DFT results

tantalum hemicarbide (space group P-3m1), cobalt interstitial migration / r²SCAN / QTAIM charge of Co in the ground-state configuration -1.62 e / μ(Co) in the lowest-energy state 0.96 Bohr magnetons / relaxation volume in the lowest-energy state 14.1 Å³ / closest Co-Ta contact in the lowest-energy structure 2.24 Å / closest Co-C contact in the lowest-energy structure 2.50 Å
additional tin atom in the amorphous AlN matrix, defect charge +2, E_F at mid-gap, mean over cells (lowest-energy site in each) / HSE06 on r2SCAN geometries (remark: not checked against measurements; a learned potential made the glass; the glass settled further in some cells) / E_sol (ref. free Sn atom) -0.56 eV
symmetric [1-10] tilt grain boundary on the (111) plane in rutile SnO2 / HSE06 (remark: not checked against measurements) / grain-boundary energy, γ_GB 1.038 J m⁻²
W(CO)6 on Si(100)-(2×1) bearing an OH–H pair on every dimer in the same-side (non-alternating) arrangement along the row, molecular adsorbate, areal density 0.85 nm⁻² / HSE06-D3//r2SCAN+rVV10 (remark: not checked against measurements) / electronic adsorption energy ΔE_ads, exothermic negative -0.59 eV
elementary step Si(CH3)2* + * → SiCH3* + CH3* on Cu(111) / harmonic transition-state theory on RPBE//rev-vdW-DF2 / log10(k_1/s⁻¹), forward step, T = 200 °C 0.1 / log10(k_1/s⁻¹), forward step, T = 300 °C 2.2 / log10(k_1/s⁻¹), forward step, T = 400 °C 3.7 / log10 k_b (s⁻¹ per site, unit coverages) at 300 °C 9.5
[La(HO2)3(H2O)3] dissolved in water, roughly tricapped trigonal prismatic, singlet, ligand bound by 3 O and 3 OH, protonated at coordinated O ×3; ligand, in any protonation state: peroxide / ωB97M-V/SMD//B3LYP-D4 with 12 explicit outer waters / summed IAO partial charge of the outer waters -0.05 e
overall ALD reaction Ru(PF3)5(g) + 5 (CH3)2NNH2(g) → Ru(s) + 10 HCN(g) + 5 PH3(g) + 15 HF(g) / ωB97M-V with measured sublimation enthalpies (remark: this method missed its lab check) / ΔH_r at 298 K 20.62 eV
B1 magnesium oxide, diffusion of magnesium-site sodium via magnesium vacancies, path: the lowest for long-range travel, charge -3 / PBEsol (remark: the pair may not be bound; a rival form or path lies close; not checked against measurements) / migration volume (positive if pressure raises the barrier) 3.9 Å³ / biaxial strain sensitivity of the activation energy for migration, (001) plane, tension positive, signed minimum over orientations -143 meV/% / strain derivative of the migration barrier for biaxial strain in the (001) plane (tensile positive), maximum over orientations -8 meV/% / lower limit over orientations of the slope of hopping barrier versus tensile strain, uniaxial loading along [110] -156 meV/% / maximum strain derivative of the migration barrier over orientations, uniaxial stress along [110] (tensile strain positive) 22 meV/%
platinum (space group Fm-3m), unsupported (111) film with a thickness of 4.98 nm, made, 22 atomic layers thick, [10-1] transport direction, T = 300 K / PBEsol + non-self-consistent spin-orbit coupling (remark: not checked against measurements) / ballistic conductance per unit width at E − E_F = -0.2 eV 107 G₀/nm / ballistic conductance per unit width at E − E_F = -0.1 eV 109 G₀/nm / ballistic conductance per unit width at E − E_F = +0.1 eV 86.7 G₀/nm / ballistic conductance per unit width at E − E_F = +0.2 eV 78.1 G₀/nm
single Mn atom adsorbed on Al(111) / transition-state theory on PBEsol with r2SCAN+rVV10's prefactor (remark: the same calculation in r2SCAN+rVV10 missed its lab check on barriers; only a scale, as the barrier is under 3 kT) / hopping rate per path in the easiest direction at 25 °C 4.2e+11 s⁻¹ / hopping rate per path in the easiest direction at 100 °C 5.8e+11 s⁻¹ / hopping rate per path in the easiest direction at 250 °C 8.5e+11 s⁻¹ / hopping rate per path in the easiest direction at 400 °C 1.1e+12 s⁻¹
wurtzite CoO(0001) with 5.7 bridging OH per nm² (a model of native cobalt oxide), reaction HfCp(OMe)3 → Hf(C5H5)(OMe)2* + OMe* (HfCp(OMe)3 = (cyclopentadienyl)trimethoxohafnium), 1.40 nm² periodic slab model / rev-vdW-DF2//r2SCAN+rVV10 (remark: not checked against measurements; other bonds change too; this method nearly closes the oxide's gap) / annealed-surface reaction energy, separated reactants to adsorbed products -1.79 eV
gas-phase dissociative electron attachment e⁻ + Nb(O)Me → NbMe + O⁻ / CCSD(T)//ωB97X-D3(BJ) (remark: not checked against measurements; some of this molecule's thresholds have a large triples correction) / thermodynamic threshold energy at 0 K 6.36 eV
a Si dangling bond (backed by one Ge, one O and one Si) near the interface of HfO2/SiO2 on Si0.75Ge0.25(001) strained to Si, 0.6 Å into the Si0.75Ge0.25 from interface 1, the upper (001) face of Si0.75Ge0.25 against SiO2, total charge 0, reaction: Si• + HF → Si-F + H / HISS (remark: one path at one site in one model; the released atom ends up bonded, not free; an end point may not be fully relaxed; the reactants have a lower arrangement; not checked against measurements) / barrier for the forward reaction 1.18 eV / reaction energy, ΔE -0.84 eV
B-O bond cleavage in [BF3-OH]⁻ by HF in aqueous solution, 3 more waters included explicitly, 1 mol dm⁻³ etchant, proceeds directly with no adduct / ωB97M-V/SMD//B3LYP-D4 (remark: this method missed its lab check; the change with temperature is unreliable) / activation free energy at 80 °C (largest rise from the reactants or any earlier minimum) 112.2 kJ mol⁻¹ / log10 of the per-bond transition state theory rate in s⁻¹ at 80 °C in 1 M etchant -3.7
SnO2:Bi (P42/mnm, 6.25% of the Sn sublattice, [Bi] = 1.7×10²¹ cm⁻³), neutral dopants in a periodic supercell, undoped r2SCAN lattice parameters, without SOC / r²SCAN (remark: not checked against measurements; its carriers are neither clearly free nor bound) / mean energy of the minority-spin Bi s level in the conduction band (above the valence band edge) 1.91 eV / bottom of the minority-spin Bi s level in the conduction band (above the valence band edge) 1.70 eV / top of the minority-spin Bi s level in the conduction band (above the valence band edge) 2.04 eV / filling of the minority-spin Bi s level in the conduction band 0.0 % / share on Bi of the minority-spin Bi s level in the conduction band 31 %
2nd Si-N scission intermediate (Si nitride model cluster: Si(NHSiH3)2(OH)-NHSiH3, etchant: HF, solvent: water), 3 further explicit waters, etchant at 1 mol/L, associative path; at this point: adduct / ωB97M-V/SMD//B3LYP-D4 / Wiberg bond order between the central Si and the leaving N 0.42 / IAO charge on the central Si atom 1.79 e / IAO charge on the leaving N -0.94 e / Si-F WBO (newly formed bond) 0.47
amorphous phase of InGaZnO4 (3 K/ps quench), Zn atom (neighbours O at 1.94, 1.98 and 2.02 Å; nearest metal Ga at 2.84 Å; 2.06 Å from the defect) at an O vacancy holding one H (charge 0; as H on metal; the missing O was bonded to 1 In, 1 Ga and 2 Zn; nearest metals Ga at 1.8 Å, Zn at 2.1 Å, In at 2.4 Å, Zn at 2.5 Å and Ga at 3.5 Å) / HSE06 on r2SCAN geometries (remark: not checked against measurements; a learned potential made the glass; it may ionize in a larger cell; the isotropic part lacks core polarization; this form is never the stable one in HSE06) / A_iso(⁶⁷Zn) 215 MHz / principal ⁶⁷Zn hyperfine coupling constant of smallest magnitude 205 MHz / intermediate-magnitude principal component of the zinc-67 hyperfine interaction 206 MHz / ⁶⁷Zn hyperfine principal value (largest in magnitude) 234 MHz
Cl_i in a-In-Ga-O (In:Ga = 3:1), site mean, E_F set to the CBM, μ = ½E(Cl2) / HISS (remark: a learned potential made the glass; not checked against measurements) / formation energy in charge state -1 -0.58 eV
polar orthorhombic (Pca21) ZrO2 with In on 6.25% of the cation sites and compensating vacancies on 1.56% of the O sites, (001) film at +2% biaxial strain, one quasi-random Zr30In2O63 cell, single domain, axis 1 the long one and 3 along the polarization as counted from fluorite / LDA (remark: not checked against measurements) / C44 77 GPa / C55 71 GPa / C66 97 GPa
monoclinic hafnium oxide, nitrogen substituting for oxygen (NO), O site type: 3 × Hf at mean 2.08 Å, spin polarization 1 μB at q = +4 and 0 μB at q = +3, metastable minimum used for q = +4 / HISS (remark: it has rearranged away from the named sites; one charge is never the lowest (negative U); such values missed their lab check) / full width at half maximum of the emission band at 0 K for electron capture at charge +4 0.60 eV
gas-phase dipolar dissociation e⁻ + Ru(CO)4(PF3) → Ru(CO)3(PF3)⁻ + CO⁺ + e⁻ / B2GP-PLYP-D3(BJ)//ωB97X-D3(BJ) (remark: not checked against measurements) / thermodynamic threshold energy at 0 K 13.36 eV
polar orthorhombic (Pca21) Hf0.5Zr0.5O2 with La on 12.5% of the cation sites, Ce on 6.25% of the cation sites and compensating vacancies on 3.12% of the O sites, stress-free, one quasi-random Hf13Zr13La4Ce2O62 cell / PBEsol (remark: the polar phase is strongly distorted) / tr(ε^S)/3 (static, relative) 28.1 / static dielectric constant for E ∥ a (long axis), clamped cell 25.0 / low-frequency dielectric constant along [010], clamped cell 28.6 / polar-axis (c) static dielectric constant, strain-clamped 30.7
wurtzite GaN with In on 33.3% of the cation sites, stress-free, one quasi-random Ga32In16N48 cell, single domain / HSE06 (remark: not checked against measurements) / piezoelectric stress constant e33 0.92 C/m2 / piezoelectric stress constant e31 -0.47 C/m2 / piezoelectric stress constant e15 -0.33 C/m2 / effective piezoelectric stress coefficient e31,f of a clamped film -0.75 C/m2
reaction Ti(N(CH3)2)4(g) + 2 SiH4(g) → TiSi2(s) + 4 CH3NCH2(g) + 6 H2(g) / ωB97M-V with measured sublimation enthalpies and rev-vdW-DF2's formation energy of the solid (remark: this method missed its lab check) / ΔH_r at 298 K 3.35 eV
unimolecular decomposition of IrO(OH)2(g) to Ir(OH)2(g) and O(g) / B2GP-PLYP-D3(BJ)//ωB97X-D3(BJ) (remark: not checked against measurements; includes a large, rough spin-orbit shift; a ground state's spin is unsure) / BDE(0 K) 5.08 eV
amorphous 5:1:3 indium-gallium-zinc oxide, Zn atom (bonded to 4 O; to 5 O without the defect; 2.51 Å from the defect) at an O vacancy (charge 0; the missing O was bonded to 2 In, 1 Ga and 1 Zn; nearest metals Ga at 1.8 Å, In at 2.1 Å, In at 2.1 Å, Zn at 2.5 Å and Ga at 3.5 Å) / LAK on r2SCAN geometries (remark: such values missed their lab check; a learned potential made the glass) / C_Q (e²qQ/h) of ⁶⁷Zn 40.4 MHz
TiN(001)/m-HfO2(010)/TiN(001) stack with 3.7 extra O atoms per nm², O atom (bonded to 1 Ti at 1.97 Å and 3 Hf at 2.10 to 2.82 Å; 3.1 Å from the defect's centre; 2.1 Å into the monoclinic HfO2(010) from the electrode's outer plane) at an N vacancy (in the electrode's outer plane) in a stack / r²SCAN (remark: one small model of the interface) / net atomic charge of O from Bader analysis of the ground state -1.33 e / on-site electron population difference, core-hole state minus ground state, in bands within ~1 eV of E_F -0.01
single Pd atom on freestanding 1H-phase MoTe2 monolayer with two Te vacancies on opposite faces at nearest sites / rev-vdW-DF2 on r2SCAN+rVV10 geometries (remark: not checked against measurements; leaving the opening costs more) / penetration barrier through the sheet from the landing site 1.28 eV
gas-phase reaction Al(CH3CH(CH3)O)(CH3)2 + HOSiH2OSiH2OH → Al(OSiH2OSiH2OH)(CH3CH(CH3)O)(CH3) + CH4, path: direct proton transfer from the second OH; second reactant: a molecular model of a pair of neighbouring silanols; surface modeled: silica / transition-state theory with Eckart tunneling on ωB97M-V//ωB97X-D3(BJ) (remark: not checked against measurements; overstated, as the saddle lies below the reactants) / log₁₀ of the second-order rate constant (cm³ molecule⁻¹ s⁻¹) in the infinite-pressure limit at 100 °C -11.5 / log₁₀ of the second-order rate constant (cm³ molecule⁻¹ s⁻¹) in the infinite-pressure limit at 200 °C -12.8 / log₁₀ of the second-order rate constant (cm³ molecule⁻¹ s⁻¹) in the infinite-pressure limit at 300 °C -13.6 / log₁₀ of the second-order rate constant (cm³ molecule⁻¹ s⁻¹) in the infinite-pressure limit at 400 °C -14.2
zinc-blende GeSi, calcium substituting for silicon (CaSi), off-center calcium in the -2 charge state, ordered host model, no scattering by free electrons or holes / PBEsol (partly with r2SCAN force constants) + T-matrix and Boltzmann transport (remark: the same calculation in r2SCAN missed its lab check on dopants that give free carriers; rough, as it's largely extrapolated to long waves; from a small supercell, whose images affect the defect strongly; the real, disordered material conducts heat much less well; rough, as an atom is too loosely held to be harmonic) / κ_lat(300 K) at a defect concentration of 1×10²¹ cm⁻³ 10.1 W/(m K)
parallel-plate capacitor of wurtzite-type Al0.67Sc0.33N(0001) with both Cu(111) plates grounded, 8 cation layers thick, ordered alloy with minority cations in zigzag chains, fcc Cu strained to match the film, abrupt interfaces, single domain / PBEsol on r2SCAN+rVV10 geometries (remark: not checked against measurements) / electric field across the film thickness (negative when opposing the polarisation) -1.5 MV/cm
Σ3 (11-1)/(-1-15)[1-10] ATGB in fcc Ir / r²SCAN / largest interstitial void radius, measured to the nearest nucleus 2.07 Å